PBE gives a neutral vacancy on the W sublattice (V_W) (site 1 of 3) in TaW3GeSi7 (space group No. 8) (36-atom supercell, elemental reference states) a ΔEf of 3.4 eV. r2SCAN predicts that the (110) surface of FeGa (space group Pm-3m) (6.1 Å film) has a D(E) averaged from about 0.2 eV below to about 0.2 eV above EF of 0.491 states/eV per atom, a spin polarization ratio near the Fermi energy of -45.89 % and a largest on-site spin moment of 2.911 μ_B. WC gives the (11-20) MnCo surface (space group No. 187) (3.7 Å thick layer) (remark: doubtful) a D(E) averaged from about 0.2 eV below to about 0.2 eV above EF of 2.213 states/eV per atom. PBE predicts that Sb substituting for Si in Hg2SiO4 (space group Fddd) (1 in 4) (remark: doubtful) has a total spin magnetic moment of the cell of 0.002 μ_B and a largest on-site spin moment of 0.000 μ_B. MACE-MPA-0 (machine-learned potential) gives N-site C (C_N) (next to 4 Ga) in ordered Ga0.8Al0.2N (space group No. 82) (substitution level 1/15) a substitution energy of 2.6 eV. PBEsol gives In2AlPSb2 (space group P3m1) (remark: without LO-TO splitting) a maximum zone-center phonon frequency (no LO-TO splitting) of 317 cm^-1. LDA (VWN) predicts that the (001) rock-salt RbBr surface (6.8 Å thick layer) (remark: doubtful: it includes the strain energy of another functional's geometry) has a surface energy γ of 0.1 J/m2. PBEsol predicts that a freestanding sheet of MnNiCl4 has a largest on-site spin moment of 4.293 μ_B. PBEsol+D3(BJ) predicts that the (110) rock-salt MgTe surface (4.2 Å thick layer) (remark: doubtful: it includes the strain energy of another functional's geometry) has a surface energy γ of 0.7 J/m2. PBEsol predicts that a neutral Ga-on-Ta antisite (Ga_Ta) in GaTaC2 (space group No. 160) (supercell of 28 atoms) has a largest on-site spin moment of 0.001 μ_B. r2SCAN gives the (010) ordered In0.75Ga0.25Te surface (space group No. 2) (7.0 Å thick layer) (remark: doubtful) a work function Φ of 4.5 eV. LDA gives the (001) CaAg surface (space group No. 63) (18.3 Å thick layer) a work function Φ of 3.3 eV.